First-principles data

- trigonal ordered In0.5Al0.5Sb in P3m1, -1.5% isotropic strain within the (0001) plane: r²SCAN minimum optical phonon frequency ω_min at the Γ point (imaginary modes negative) 39.76 cm-1, lattice thermal conductivity at 300 K, averaged over x, y and z 16.50 W/(m·K), κ_ph(300 K) perpendicular to the c axis 17.87 W/(m·K), c-axis component of the lattice thermal conductivity tensor at 300 K 13.76 W/(m·K), direction-averaged lattice contribution to the thermal conductivity at 300 K with every element isotopically pure 16.67 W/(m·K)
- InGaBAlP4 in Pm, -2.4% uniaxial strain along [001]: r²SCAN energy relative to the unstrained structure 5.516 meV atom⁻¹, tension-positive uniaxial stress -3.765 GPa
- AgCuMgSnTe4 in I-4, +2% uniaxial strain along [001], other dimensions held: GGA-PBEsol minimum optical phonon frequency ω_min at the Γ point (imaginary modes negative) 37.53 cm-1
- wurtzite-derived N3PZn2, -1% isotropic strain within the (010) plane: r²SCAN energy relative to the unstrained structure 2.444 meV atom⁻¹, mean biaxial stress (tension positive) -3.777 GPa
- trigonal NbSTe in P3m1, at the lattice parameters of VSTe: N12 computed energy gap 0.00 eV
- monoclinic Ag2MnS3SeSi in Cm: HLE16 magnetic moment per atom 0.62 μB/atom
- tetragonal GeS2 in I-42d: r²SCAN0 computed direct band gap 4.761 eV
- ZnCdGe2As4 in I-4: HSE computed energy gap 0.71 eV
- trigonal HfTe6TiZr in P312: HSE06+D3(BJ) elastic tensor component C33 70.56 GPa, elastic tensor component C44 29.49 GPa, VRH Poisson's ratio 0.180
- hexagonal HSeY in P63/mmc: r²SCAN length of lattice vector a 3.844 Å, unit cell dimension c 7.841 Å, density 5.589 g/cm³, mean NN distance 2.467 Å
- trigonal BaO6SnW in P312: r²SCAN minimum optical phonon frequency ω_min at the Γ point (imaginary modes negative) 80.42 cm-1, one-third of the trace of the high-frequency dielectric tensor 3.779, n_∞ (orientational average) 1.944, birefringence Δn (n_e − n_o) -0.242
- monoclinic BrClO2Pb2Zn in Cm: vdW-DF3-opt2 harmonic average of the effective mass of holes over crystal directions 0.958 m₀, highest phonon frequency at q = 0 for the cell used in the calculation 571.4 cm-1, E_mix (ref. Pb2ZnO2Br2 and Pb2ZnO2Cl2, both C2/m) 2.280 meV atom⁻¹
- cubic BaCrO6SrTa in F-43m, at 2 gigapascals: MACE-MPA-0 (machine-learned potential) (remark: not the ground state) V/N 13.1 Å³ per atom
- rhombohedral MgPb3S2Se2 in R3m: HSE computed energy gap 0.69 eV
- BaLaZn2In2 in P-3m1: r²SCAN-L density of states within about 0.4 eV of the Fermi energy 0.484 states/eV per atom
- VSnS3Se in P3m1, on the lattice of VPtS3Se: rVV10 mean NN distance 2.499 Å, average Sn-site bond length (6 nearest neighbors) 2.552 Å